Simulation summary

Q: What does r²SCAN ΔSCF on r²SCAN+rVV10 geometries give for a C atom (bonded to H and 2 C, and to W of the surface) of intact adsorbed Ru(EtCp)2 on W(110) (clean surface) (adsorbed at a surface density of 0.88 × 10¹⁴ per cm²) (remark: not checked against measurements; partly dissociated, with a bond stretched by over 18%)?
A: The core-level C 1s binding-energy shift (relative to C bonded to H, 2 C and Ru in gaseous Ru(EtCp)2, 1.43, 1.43 and 2.18 Å from its heavy neighbours, after adding the adsorbate-free surface's work function) is -1.02 eV, the initial-state part of the C 1s shift (relative to C bonded to H, 2 C and Ru in gaseous Ru(EtCp)2, 1.43, 1.43 and 2.18 Å from its heavy neighbours, after adding the adsorbate-free surface's work function) is 1.26 eV and the final-state (screening) part of the C 1s shift (relative to C bonded to H, 2 C and Ru in gaseous Ru(EtCp)2, 1.43, 1.43 and 2.18 Å from its heavy neighbours, after adding the adsorbate-free surface's work function) is -2.28 eV.

Q: What does r²SCAN ΔSCF on r²SCAN+rVV10 geometries give for a C atom (in C9H17HfN2; bonded to H, 2 C and Hf; one of 5 alike) of the adsorbed product of the step N-H* + HfCp(NMe2)3 → N-Hf(C5H5)(NMe2)2* + HNMe2 on β-Si3N4(0001) with 6.0 NH2 and 6.0 NH per nm² (coverage 0.67 per nm²) (remark: not checked against measurements; the product may have lower forms)?
A: The core-level C 1s binding-energy shift (relative to C bonded to H, 2 C and Hf in gaseous HfCp(NMe2)3) is -0.91 eV, the initial-state part of the C 1s shift (relative to C bonded to H, 2 C and Hf in gaseous HfCp(NMe2)3) is -0.14 eV and the final-state (screening) part of the C 1s shift (relative to C bonded to H, 2 C and Hf in gaseous HfCp(NMe2)3) is -0.77 eV.

Task: estimate the HSE06 ΔSCF on r²SCAN+rVV10 geometries result for a C atom (in a molecule with no bond to the surface; bonded to 3 H and C) of intact adsorbed Si(nPr)(OMe)3 on amorphous SiO2 bearing 4.1 OH groups per square nanometer (adsorbed at a surface density of 0.69 × 10¹⁴ per cm²) (remark: not checked against measurements; one small patch, and a learned potential made the glass; the surface is metastable, as it has a lower form).
Answer: core-level C 1s binding-energy shift (relative to C bonded to 3 H and C in gaseous Si(nPr)(OMe)3) -0.96 eV

Task: estimate the RPBE ΔSCF on r²SCAN+rVV10 geometries result for a C atom (bonded to 3 H and Si; one of 3 alike) of intact adsorbed SiMe3F on Ru(0001) slab with an ordered (2×2) overlayer of O adatoms in threefold hcp positions (¼ monolayer) (adsorbed at a surface density of 0.99 × 10¹⁴ per cm²) (remark: not checked against measurements; the hole is probably overscreened in this small cell).
Answer: core-level C 1s binding-energy shift (relative to C bonded to 3 H and Si in gaseous SiMe3F, after adding the adsorbate-free surface's work function) -0.60 eV

Task: estimate the RPBE ΔSCF on r²SCAN+rVV10 geometries result for a C atom (in CH3AlCl; bonded to 3 H and Al) of reacted AlMe2Cl (split into CH3AlCl (on Co and Si) and CH3 (on Si)) on clean Si-Co-Si trilayer-terminated CoSi2(111) (adsorbed at a surface density of 0.91 × 10¹⁴ per cm²) (remark: not checked against measurements; other products may be lower).
Answer: core-level C 1s binding-energy shift (relative to C bonded to 3 H and Al in gaseous AlMe2Cl, after adding the adsorbate-free surface's work function) -1.39 eV

Q: What does r²SCAN ΔSCF on r²SCAN+rVV10 geometries give for a C atom (bonded to 3 H and In; C-In 2.18 Å) of intact adsorbed (3-dimethylaminopropyl)dimethylindium on bare non-crystalline InGaZnO4 (adsorbed at a surface density of 0.86 × 10¹⁴ per cm²) (remark: not checked against measurements; one small patch, and a learned potential made the glass; partly dissociated, with a bond stretched by over 18%; at best metastable, as a reacted form is lower)?
A: The core-level C 1s binding-energy shift (relative to C bonded to 3 H and In in gaseous InMe2(dmp)) is 1.54 eV, the initial-state part of the C 1s shift (relative to C bonded to 3 H and In in gaseous InMe2(dmp)) is 2.73 eV and the final-state (screening) part of the C 1s shift (relative to C bonded to 3 H and In in gaseous InMe2(dmp)) is -1.19 eV.

Task: estimate the PBEsol ΔSCF on r²SCAN+rVV10 geometries result for a C atom (bonded to 2 H, O and C; one of 4 alike) of intact adsorbed Si(OEt)4 on Mo(110) (clean surface) (adsorbed at a surface density of 0.89 × 10¹⁴ per cm²) (remark: not checked against measurements; partly dissociated, with a bond stretched by over 18%).
Answer: core-level C 1s binding-energy shift (relative to C bonded to 2 H, O and C in gaseous Si(OEt)4, after adding the adsorbate-free surface's work function) -0.92 eV

Task: estimate the HSE06 ΔSCF on r²SCAN+rVV10 geometries result for a C atom (in CH4AlO; bonded to 3 H and Al) of the adsorbed product of the step O-AlMe2* + H2O → O-AlMe(OH)* + CH4 (earlier: AlMe3 monomer binds at O-H and loses Me as CH4) on hydroxylated α-Al2O3(0001) slab carrying 15.3 bridging OH groups per square nanometer of surface (adsorbed at a surface density of 0.73 × 10¹⁴ per cm²) (remark: not checked against measurements; the product may have lower forms).
Answer: core-level C 1s binding-energy shift (relative to C bonded to 3 H and Al in gaseous AlMe3) -2.11 eV

Task: estimate the PBEsol ΔSCF on r²SCAN+rVV10 geometries result for a C atom (bonded to 3 F and C; one of 2 alike) of intact adsorbed hexafluoroacetylacetone (enol) on clean NiAl(110) surface (adsorbed at a surface density of 1.08 × 10¹⁴ per cm²) (remark: not checked against measurements).
Answer: core-level C 1s binding-energy shift (relative to C bonded to 3 F and C in gaseous Hhfac, 1.34, 1.34, 1.34 and 1.52 Å from its heavy neighbours, after adding the adsorbate-free surface's work function) -2.69 eV

Task: estimate the RPBE ΔSCF on r²SCAN+rVV10 geometries result for a C atom (bonded to 3 H and Si; one of 3 alike) of intact adsorbed SiMe3(NMe2) on Ir(111), with a quarter layer of O in fcc hollows (2×2) (coverage 0.98 per nm²) (remark: not checked against measurements; at best metastable, as a reacted form is lower).
Answer: core-level C 1s binding-energy shift (relative to C bonded to 3 H and Si in gaseous SiMe3(NMe2), after adding the adsorbate-free surface's work function) -0.28 eV

Q: What does r²SCAN ΔSCF give for a C substitutional on Al (CAl) in aluminium nitride (charge +1, atom: C with 4 N at 1.57 to 1.59 Å, part of the defect) (remark: such values missed their lab check)?
A: The core-level C 1s binding-energy shift (relative to C on N's site at charge -1) is 9.48 eV, the initial-state part of the C 1s shift (relative to C on N's site at charge -1) is 9.29 eV and the final-state (screening) part of the C 1s shift (relative to C on N's site at charge -1) is 0.19 eV.

Q: What does PBEsol ΔSCF on r²SCAN+rVV10 geometries give for a C atom (bonded to 3 H and N; one of 5 alike) of intact adsorbed HfCp(NMe2)3 on bare monoclinic ZrO2(-111) (coverage 0.75 per nm²) (remark: not checked against measurements)?
A: The core-level C 1s binding-energy shift (relative to C bonded to 3 H and N in gaseous HfCp(NMe2)3) is -0.50 eV.

Q: What does PBEsol ΔSCF on r²SCAN+rVV10 geometries give for a C atom (in C2H4O2; bonded to 3 H and C) of reacted acetic acid (inserted into a surface Si-Si bond) on (OH + H)/Si(100)-(2×1) (one pair per dimer, all OH on one side of the row) (adsorbed at a surface density of 0.85 × 10¹⁴ per cm²) (remark: not checked against measurements; other products may be lower)?
A: The core-level C 1s binding-energy shift (relative to C bonded to 3 H and C in gaseous AcOH) is -1.99 eV.

Task: estimate the PBEsol ΔSCF on r²SCAN+rVV10 geometries result for a C atom (in C2H5; bonded to 2 H and C, and to Si of the surface) of reacted C2H4 (turned into C2H5 (with H from the slab, on Si)) on H/Si0.5Ge0.5(100)-(2×1) with two H per dimer, one on each atom (adsorbed at a surface density of 0.82 × 10¹⁴ per cm²) (remark: not checked against measurements; one random arrangement of the alloy; other products may be lower).
Answer: core-level C 1s binding-energy shift (relative to C bonded to 2 H and C in gaseous C2H4) -2.10 eV

Task: estimate the PBEsol ΔSCF on r²SCAN+rVV10 geometries result for a C atom (bonded to 3 H and C) of intact adsorbed acetic acid on bare, unpassivated (001) surface of the monoclinic polymorph of HfO2 (adsorbed at a surface density of 0.95 × 10¹⁴ per cm²) (remark: not checked against measurements; the surface is metastable, as it has a lower form; at best metastable, as a reacted form is lower; a bond of the surface opens).
Answer: core-level C 1s binding-energy shift (relative to C bonded to 3 H and C in gaseous AcOH) -1.10 eV

Task: estimate the PBEsol ΔSCF on r²SCAN+rVV10 geometries result for a C atom (bonded to H, 2 C and Ru, and to Ru of the surface; one of 2 alike) of intact adsorbed RuCp2 on bare RuAl(110) (coverage 1.00 per nm²) (remark: not checked against measurements; at best metastable, as a reacted form is lower).
Answer: core-level C 1s binding-energy shift (relative to C bonded to H, 2 C and Ru in gaseous RuCp2, after adding the adsorbate-free surface's work function) -0.46 eV